DFT results

When neutral Ti on the Hf site in HfZrTi₃N₅ (No. 160) (40-site supercell, all Δμ = 0 relative to the elemental phases) is calculated with r2SCAN, the E_form is -0.16 eV.

When the (010) face of TaCo₆Al₅ (No. 65) (12.2 Å thick) is calculated with PBEsol, the near-Fermi-level density of states (DOS, window half-width ≈ 0.2 eV) is 0.600 states/eV per atom and the maximum local spin moment is 0.000 μ_B.

When BaSrIn4O8 (Pm) is calculated with HSE06, the computed band gap is 3.61 eV.

When Si-site Ge (6-fold site) in Ni₃Si₄ (No. 166) (1 in every 16 substituted) is calculated with LDA (remark: doubtful: it includes the strain energy of another functional's geometry), the ΔE_sub is 0.34 eV.

We ran r2SCAN+D4 on a neutral Cu interstitial defect in LaAuO₃ (No. 11) (supercell size: 30 atoms) and found that its total spin magnetic moment of the cell is 1 μ_B and its maximum local spin moment is 0.429 μ_B.

We ran r2SCAN+D3(BJ)-ATM on the (100) face of Mg₂Rh₂Zn (No. 127) (12.9 Å thick) (remark: doubtful) and found that its near-Fermi-level density of states (DOS, window half-width ≈ 0.2 eV) is 0.330 states/eV per atom.

When the (10-10) face of MgCd₃Zn₂S₆ (No. 157) (12.0 Å thick) is calculated with HSE06, the CBM depth below vacuum is 3.67 eV.

We ran vdW-DF3-opt1 on Ag-site Au in Sc₄Ag₂CuAl (No. 166) (1 in every 8 substituted) (remark: doubtful: it includes the strain energy of another functional's geometry) and found that its ΔE_sub is -1.10 eV.

When Pt₇Ni₂ (No. 162) is calculated with EAM (force field), the elastic stiffness c44 is 63.69 GPa, the isotropic Poisson ratio (VRH) is 0.377, the polycrystalline longitudinal sound velocity is 4.281 km/s, the aggregate shear-wave velocity VS is 1.901 km/s and the Debye temperature from elastic constants is 264.6 K.

When the (11-20) face of YGaGe (No. 156) (6.2 Å thick) is calculated with HSE06, the computed band gap is 0.00 eV.

We ran SevenNet-0 (machine-learned potential) on a neutral N interstitial defect in Nb₄AlB (No. 124) (24-site supercell, all Δμ = 0 relative to the elemental phases) and found that its E_form is -0.93 eV.

When the (110) face of cobalt chromate (No. 63) (4.5 Å thick) is calculated with PBEsol (remark: doubtful), the work function is 6.09 eV.

We ran r2SCAN+rVV10 on Se-site As in PdSiS₂Se (No. 12) (1 in every 6 substituted) and found that its a-axis lattice constant is 14.22 angstrom, its b is 3.389 angstrom, its lattice constant c is 9.401 angstrom, its average distance from the dopant site to its 3 nearest neighbors is 2.395 angstrom and its relative change in volume per atom is -0.255 %.

We ran WC on the (010) face of ZrRuIn (No. 63) (11.8 Å thick) and found that its near-Fermi-level density of states (DOS, window half-width ≈ 0.2 eV) is 0.839 states/eV per atom.

We ran optB88-vdW on Se-site Bi (next to 3 Ta) in HfTaS₂Se₂ (No. 8) (1 in every 12 substituted) and found that its near-Fermi-level density of states (DOS, window half-width ≈ 0.4 eV) is 0.357 states/eV per atom.

When a 2D sheet of SiSbTe₃ (No. 148) (4 layers thick) is calculated with HSE06+D3, the cleaving energy is 0.21 J m-2.

We ran LDA on the (11-20) face of CoNi₂Cu (No. 166) (3.7 Å thick) and found that its net magnetic moment μ is 0.00 μB/atom.

We ran HSE06+D3 on a sheet of Ga2S3 (Cmc21) (2 layers) and found that its CBM depth below vacuum is 4.35 eV.

When a 2D sheet of In₂Ga₂S₃Se (No. 8) (2 layers thick) is calculated with HSE06@PBE (remark: doubtful), the CBM depth below vacuum is 4.20 eV.

We ran r2SCAN on scheelite-type silver perrhenate and found that its a-axis lattice constant is 5.360 angstrom and its lattice constant c is 11.57 angstrom. In the lab, AgReO4 (I41/a) shows a = 5.35 Å (scheelite type).

When a (100)-oriented slab of CaPd₂InGa (thickness ≈ 9 Å, indices referred to the ordered cell, Sn substituted for the outermost Ga) is calculated with r2SCAN, the work function is 4.03 eV.

When the (11-20) face of BaPtZn (No. 187) (4.4 Å thick) is calculated with PBEsol, the surface energy σ is 0.69 J m-2.

When Nd₂Cu₂Cd (No. 65) is calculated with MACE-MPA-0 (machine-learned potential), the volume is 23.3 A^3/atom.

When P substituting for O (site 1 of 11) in Magnéli phase Ti6O11 (P-1) (1 in 22) is calculated with HSE06 (remark: doubtful: it includes the strain energy of another functional's geometry), the ΔE_sub is 6.40 eV.

We ran HSE06 on MgHgZn₂Se₂S₂ (No. 8) and found that its volume is 23.7 A^3/atom.

We ran r2SCAN+rVV10 on a neutral vacancy on the Pd sublattice in Pd₂Ni (No. 139) (Pd-rich limit, 27-atom supercell) (remark: doubtful: the cells may be in different spin or electronic states, so their differences needn't come from the stated change) and found that its E_form is 1.54 eV.

We ran r2SCAN on the (10-11) surface of Ca4Au2Ge (R-3m) (4.3 Å film) and found that its surface energy σ is 0.74 J m-2.

When a neutral S-on-Se antisite (site 2 of 8) in TiSn4S2Se8 (P3m1) (60-atom cell) is calculated with r2SCAN+D3(BJ) (remark: doubtful: the cells may differ in a second way, such as a distortion that only some of them made, so their differences needn't come from the stated change), the greatest distance moved by any host atom is 0.141 angstrom.

When Pd substituting for Au in A15 V3Au (Pm-3n) (1 in 8) is calculated with PBEsol, the near-Fermi-level density of states (DOS, window half-width ≈ 0.4 eV) is 1.377 states/eV per atom, the spin polarization around the Fermi energy is 2.22 %, the total spin magnetic moment of the cell is 3.624 μ_B and the maximum local spin moment is 0.134 μ_B.

When Al-site Tl (12-fold site) in ε-Fe₅Al₈ (1 in every 16 substituted) is calculated with PBEsol+DMFT, the maximum PM-phase persistent d-shell moment is 1.412 μ_B and the highest instantaneous on-site magnetic moment of the d electrons is 2.106 μ_B.

When Ta8W (I4/mmm) is calculated with r2SCAN, the a-axis lattice constant is 9.880 angstrom, the lattice constant c is 3.278 angstrom, the ρ_calc is 16.93 g cm⁻³, the average nearest-neighbor distance ⟨dNN⟩ is 2.819 angstrom and the minimum atomic pair distance r_min is 2.807 angstrom.

We ran PBEsol on YIrZn (No. 157) and found that its a-axis lattice constant is 7.019 angstrom and its lattice constant c is 3.889 angstrom.